Computed values

At the optB86b-vdW level, Zr$_{2}$HCl$_{6}$ (Amm2, #38) shows an atomic volume of 24.2 Å³/atom. At the r2SCAN+rVV10 level, TlPb$_{2}$SbTe$_{4}$ (Cmmm, #65) shows a min. optical phonon freq. of 27 1/cm and a highest phonon frequency at Γ with the non-analytical term correction of 137 1/cm. According to r2SCAN, B2 AuZn (Pm-3m) has a D$_{calc}$ of 13.93 g/cm3, a signed distance to the hull of all other phases (positive above) of 14 meV atom⁻¹ and a DOS at E$_{F}$ of 0.23 per eV per atom. According to r2SCAN+rVV10, RbSn2F5 (Imm2) has a magnetic moment per atom of 0.00 Bohr magnetons per atom. At the r2SCAN level, Cs$_{4}$HgP$_{2}$ (R$\bar{3}$m, #166) shows an electronic dielectric permittivity ε$_{el}$ (r2SCAN meta-GGA) of 4.88. According to r2SCAN, SrCdZnP2 (P21/m) has a m$_{h}$* along the heaviest direction of 0.80 m_e, a vertical energy spacing from the valence band edge to the next band below of 0.05 eV, a minimum energy separation to the next conduction band for states near the CBM of 0.45 eV, a closest approach in energy of the top valence band to the next lower band around the VBM of 0.02 eV, an absolute CBM offset between spin channels of 0.00 eV and a magnitude of the exchange splitting of the valence band edge of 0.00 eV. At the r2SCAN level, AcPd$_{2}$Pb (Fm$\bar{3}$m, #225) shows a D$_{calc}$ of 11.35 g/cm3, a signed distance to the hull of all other phases (positive above) of 164 meV atom⁻¹, an atomisation energy per atom of 4.24 eV per atom and a DOS at E$_{F}$ of 0.85 per eV per atom. According to r2SCAN, Na$_{4}$Li$_{3}$Mo$_{3}$O$_{12}$Cl (P$\bar{4}$3n, #218) has a magnetic moment per atom of 0.00 Bohr magnetons per atom.